Formula; Space group; System; Theory; Remark; Result
Co2Ti10CN4I3; P-4m2; wavelength: 555, thickness: 200; r²SCAN; -; "CIELAB yellow-blue coordinate b* 0.0; chroma √(a*² + b*²) 6; flat-surface solar absorptance 55 %; visible light transmission (VLT) at 200 nm film thickness 0.00 %; width of the photon-energy interval showing hyperbolic behaviour 0.00 eV; polarization-dependent reflectance difference (555 nm) 3 points"
MoRe4N3; P-6m2; -; r²SCAN; -; mean atomic volume 11.1 A^3/atom
Ti3B2N2; R-3m; -; r²SCAN; -; formation enthalpy -1.57 eV atom⁻¹
SmRh3O6; C2/m; -; HSE; 4f levels left out; calculated E_gap 3.34 eV